First-principles data

Calculations on triclinic Ga7O32Ti2V7 in P1, no. 1 with r²SCAN with the gap of HSE06, with independent particles yield a film's extinction coefficient k at 193 nm of 1.19 and a film's refractive index n at 193 nm of 2.19.